Formula & Symmetry & System & Theory & Remark & Result \\
\hline
ordered CuS0.875Se0.125 & P3m1 & - & SevenNet-l3i5 (machine-learned potential) & - & E_form -0.2 eV/atom \\
KGaOSe & Pmm2 & - & DFT-PBEsol & - & density of states N(E) averaged over approximately E_F ± 0.2 eV 0.208 states/eV per atom; average electron speed at the Fermi level 3.952 10⁵ m/s \\
CuInCl4 & R-3m & - & MACE-MPA-0 (machine-learned potential) & - & mean atomic volume 25 Å³ per atom \\
Ti4Cu5Ni & P4/mmm & constrained to the Ti4Co5Ni lattice & DFT-PBE & doubtful & net magnetization 0.3 μB/atom \\